SrRhPb [C2/m] / DFT-r2SCAN / Sr 4d partial density of states at the Fermi level per eV per Sr atom: 0.20 / Rh 4d partial density of states at the Fermi level per eV per Rh atom: 0.60 / Pb 6s partial density of states at the Fermi level per eV per Pb atom: 0.030 / Pb 6p partial density of states at the Fermi level per eV per Pb atom: 0.42